Formula & System & Theory & Remark & Result \\
\hline
α-cristobalite SiO$_{2}$(101) with a single-silanol density of 4.9 nm⁻² & reaction OH* + EtOH → OEt* + H2O (surface group's replacement), simulation cell of area 1.63 nm² & HSE06-D3(BJ)//r2SCAN+rVV10 with a ωB97M-V cluster correction & not checked against measurements & pre-reaction adsorption energy (negative = energetically favorable) -0.84 eV; overall reaction energy ΔE (isolated reactants → isolated products) -0.08 eV; pre-desorption reaction energy E$_{rxn}$ (vs. separated reactants) -0.82 eV; volatile by-product desorption energy 0.74 eV \\
(100) face of silicon in the 2×1 reconstruction, with each dimer passivated by one NH$_{2}$ and one H and NH$_{2}$ confined to one side of the row & etch step (*Si)2(*SiH)Si(NH2) + HF(g) → (*Si)(*SiH)SiF(NH2) + *SiH (HF breaking the Si-Si back bond), in-plane cell area of 1.18 nm² & RPBE//r2SCAN+rVV10 & not checked against measurements & energy of adsorption before reaction (negative = favourable) -0.50 eV; product energy minus the sum of the isolated reactant energies -0.18 eV; energy change on forming the product from the separated reactants at the most favourable site identified -0.33 eV \\